Computed values

Formula  Space group  Case  Functional  Result
Sr₂SnO₄  P4₂/ncm  point defect Au_Sn, site fraction 1/4  DFT-HSE06  unit cell dimension a 5.816 angstrom; unit cell dimension c 12.31 angstrom; mean distance between the dopant and its 6 nearest neighbours 2.078 angstrom; ΔV_atom/V_atom 0.323 %
MgZr₃N  Pm3̄m  -  DFT-HSE06  DOS within ~0.4 eV of E_F 0.399 states/eV per atom